Calculated properties

[PET-OMat-S (machine-learned potential)] MgScRuIrZn2 (P1, no. 1): transverse wave speed c_T in a polycrystalline solid = 2.375 km/s, Debye temperature (elastic) = 316.8 K
[PBEsol] MgZrIrIn (F-43m), (110) surface, 4.6 Å film: electron work function = 3.85 eV
[r²SCANh] Na3WO3F3 (R3, no. 146): theoretical E_g = 5.89 eV
[PET-MAD-S 1.6 (machine-learned potential)] Hf3V2W4 (Immm): arithmetic mean of the Voigt and Reuss shear moduli = 65.05 GPa, Young's modulus (Voigt–Reuss–Hill average) = 171.2 GPa, ω_max(Γ) of the simulation cell = 248.0 cm^-1, mixing enthalpy with respect to I4/mmm Hf5W4 and I4/mmm V5W4 = 0.105 meV atom⁻¹, polycrystalline Poisson's ratio ν (Hill average) = 0.316, longitudinal wave velocity of the polycrystalline aggregate = 4.049 km/s